formula & symmetry & experiment & method & energy of formation [eV per atom] \\
\hline
monoclinic WO2 & P21/c & formation enthalpy = -2.037 eV/atom (298.15 K) & r²SCAN+U & -1.98 \\